Task: estimate the DD-RSH-CAM result for Sb on S's site in galena (PbS) (Fm-3m).
Answer: d_min(Sb–Pb), q = -1 3.01 Å and off-center displacement of Sb (charge state -1) 0.03 Å